Computed values

According to transition-state theory on HSE06-D3(BJ)//r²SCAN+rVV10, the reaction O-H* + MoCl5 → O-MoCl4* + HCl at a full inhibitor layer of butylphosphonic acid (bound by BuPO3H2 + OH* → PC4H10O3* + H2O; 5.4 per nm²), less one molecule per cell, on amorphous Al2O3 film surface with an areal OH density of 7.2/nm² (cell footprint 1.11 nm², gas pressure set to 10 Pa) (remark: not checked against measurements; from a constrained structure, not a true saddle; one patch of a glass that a learned potential made; the reference layer relaxed to a lower form; the slab has a lower form; the true top may be higher; with estimated vibrations) has a lg(k/s⁻¹) for the reaction starting from the adsorbed state, 400 °C of -8.2.
According to HSE06+rVV10 on r²SCAN+rVV10 geometries, single tin atom on free-standing graphene with a divacancy whose 4 rim atoms alternate N, O, N, ... (remark: the same calculation in r2SCAN+rVV10 missed its lab check) has a binding energy at the global-minimum site with respect to the free atom, positive if bound of 2.65 eV, an energy at the top of the pass-through barrier, relative to the atom far from the sheet of -0.44 eV, an energy at the most stable site relative to an adatom on the pristine sheet of -2.19 eV and a transition-state energy for passing through the sheet, relative to an adatom on the pristine sheet of 0.02 eV.
According to LAK on r²SCAN geometries, an O atom (bonded to 3 Ga at 1.88 to 1.93 Å) in amorphous In-Ga-Zn oxide (In:Ga:Zn = 3:2:1) (defect-free, quenched sample 1) (remark: such values missed their lab check; a learned potential made the glass) has a ¹⁷O quadrupolar coupling constant C_Q of 5.12 MHz.
At the r²SCAN+rVV10 level, GaN(0001) with 5.7 × 10¹⁴ HCl/cm² adsorbed on an initial termination of 75% Ga–OH and 25% Ga–H2O (1.05 nm² slab cell) (remark: a rebuilt layer, which a real surface needn't reach; the polar slab has an unscreened field; the starting surface has a lower form) shows a vacuum-level shift ΔE_vac from the unmodified surface, with the slab-interior potential as reference of 0.72 eV.